DFT results

Crystal	Functional	Remark	Nearest-neighbor Cu distance at the saddle point of the minimum-barrier hop [angstrom]	Height h at the TS of the most favorable hop, above the top atom of the clean surface [angstrom]	Bader partial charge at the lowest-barrier hop's transition state [e]	Hirshfeld spin moment (absolute value) of the diffusing adatom at the top of the lowest hopping barrier [μB]
single Co adatom on the Cu(100) surface whose outermost layer is one-quarter Pt	r²SCAN+rVV10	the added element's arrangement is assumed	2.27	1.69	0.30	2.14